In-site P near the Al2O3/InP(001) interface with indium-terminated InP, IF 1, upper cation-terminated (001) InP face against Al2O3, depth 0.4 Å in InP, NN: 3 O, 2 P
functional: hybrid DFT (HSE06)
remark: one site in one model; one charge is only metastable; this method missed its lab check; includes rebonding
vertical level above valence band of InP (charge -1 to -2): 2.08 eV
relaxation energy after the vertical transition (charge -1 to -2): 0.56 eV
vertical level above valence band of InP (charge -2 to -1): 0.63 eV
relaxation energy after the vertical transition (charge -2 to -1): 0.88 eV
mass-weighted displacement ΔQ between the charge states (-1/-2): 10.8 amu^½ Å